Calculated properties

[PBEsol] PbLaAlO4 (I4mm): formation energy = -2.69 eV/atom
[r2SCAN] LuSc3AlN5 (R3m) (remark: doubtful: it includes the strain energy of another functional's geometry): formation energy = -1.99 eV/atom